* monoclinic potassium dithiomolybdate (C2/c, no. 15): r2SCAN+rVV10 shifted to the HSE06 gap energy at which direct absorption first reaches 1 per micrometre 3.06 eV, calculated optical absorption onset relative to Eg 0.27 eV, energy at which direct absorption first reaches 10 per micrometre 3.11 eV, α_dir(589 nm) 0.00 per μm, ideal PCE at 0.5 μm absorber thickness (direct transitions only) 3.5 %